Simulation summary

We ran r²SCAN+rVV10 on K3PmSb2Te6 (No. 12) (remark: 4f levels left out) and found that its calculated direct band gap is 1.86 eV, its calculated band gap with SOC is 1.56 eV and its calculated direct gap Eg,dir with spin-orbit coupling included is 1.75 eV. When the bismuth iron sulfide Bi4FeS7 (No. 12) is calculated with DFT (r2SCAN), the B0 is 38 GPa.